Q: What does optB88-vdW//r²SCAN+rVV10 give for MoCl5 adsorbed on a full inhibitor layer of acetylacetone (enol) (bound by Hacac → C5H7O2* + ½ H2; 2.7 per nm²), less one molecule per cell, on W (110), bare (1.48 nm² of surface per supercell) (remark: not checked against measurements)?
A: The adsorption energy for molecular (undissociated) adsorption, negative if favorable is -6.09 eV.

Task: estimate the ωB97M-V//r²SCAN+rVV10 result for HfCl4 adsorbed on amorphous Si3N4 with 4.3 F and 4.3 NH per nm² (1.16 nm² cell) (remark: not checked against measurements; one patch of a glass that a learned potential made; the slab has a lower form).
Answer: adsorption energy for molecular (undissociated) adsorption, negative if favorable -1.08 eV